amorphous multicomponent oxide with In, Ga and Zn cations in a mole ratio of 2:1:3, hydroxyl's O at interstitial H (charge +1) by r2SCAN meta-GGA (remark: such values missed their lab check; a learned potential made the glass; some sites include a lasting rearrangement of the glass) => size of the quadrupole coupling C_Q of ¹⁷O (mean over 29 sites) 5.12 MHz, size of the quadrupole coupling C_Q of ¹⁷O (lowest of 29 sites) 2.87 MHz, size of the quadrupole coupling C_Q of ¹⁷O (highest of 29 sites) 6.83 MHz, scatter (1σ) of the size of the quadrupole coupling C_Q of ¹⁷O (over 29 sites) 0.98 MHz, size of the quadrupole coupling C_Q of ¹⁷O (mean over the 8 sites where it's bonded to 2 In and 1 Zn) 5.08 MHz, size of the quadrupole coupling C_Q of ¹⁷O (mean over the 3 sites where it's bonded to 3 In) 5.51 MHz